First-principles data

Q: What does LC-ωPBE give for Zn₃HgW₂O₈ [P1] (uniaxial [001] strain of +2.4%)?
A: The calculated energy gap is 6.53 eV.

Q: What does LC-ωPBE give for SiC [Imm2] (-1.6% biaxial strain in the (100) plane)?
A: The calculated energy gap is 6.42 eV.
Experiment gives unstrained SiC (hexagonal, P63mc) a band gap of 3.26 eV.